Within r2SCAN meta-GGA, LiTi<sub>2</sub>VS<sub>4</sub> in P-3m1 is found to have a largest atomic moment of 2.13 μB, a magnetisation of 0.00 T and a size of the spin polarisation at Fermi level of 0.00 %.
LiScMg<sub>2</sub>Cr<sub>4</sub>Si<sub>4</sub> in P4mm was studied in r2SCAN meta-GGA, where its largest atomic moment equals 2.76 μB, its magnetisation equals 0.00 T, its size of the spin polarisation at Fermi level equals 0.00 % and its lead of parallel spins over the best other order equals -182 meV per magnetic atom.